First-principles data

barium nickelate [#186], point defect As_Ni, site fraction 1/6 by HSE06 hybrid DFT (remark: doubtful: it includes the strain energy of another functional's geometry) => substitutional energy -1.9 eV
palladium tetrafluoride, free-standing 2D crystal by MGGAC => E_vac − EF 10.0 eV
Cd3S4Se2Zn3 [#5] by DFT (PBEsol) => K0 65 GPa
Ir3Zn [#44] by MGGAC => D(E) averaged from about 0.2 eV below to about 0.2 eV above EF 0.467 states/eV per atom, Fermi velocity averaged over the Fermi surface 5.538 10⁵ m/s
Na2Li2IrO4 [C2/m] by MACE-MPA-0 (machine-learned potential) => G_VRH 30.71 GPa, Young's modulus (Voigt–Reuss–Hill average) 78.44 GPa, ν_VRH 0.277, speed of sound (longitudinal, polycrystalline) 4.497 km/s, S-wave velocity of the polycrystalline material 2.497 km/s, elastic Debye temperature θD 363.3 K
TaW7 [P4/mmm], Pb substituting for Ta, 1 in 4 by r2SCAN meta-GGA => substitutional energy 3.9 eV
Si7C5 [Pm], neutral Si vacancy (site 7 of 7), 24-atom cell by DFT (PBEsol) => D(E) averaged from about 0.4 eV below to about 0.4 eV above EF 0.192 states/eV per atom
GaH2K [#63], (001) surface plane, slab thickness = 13.5 Å by r2SCAN+D3(BJ)-ATM+SOC (remark: doubtful: it includes the strain energy of another functional's geometry) => E_surf 0.7 J/m^2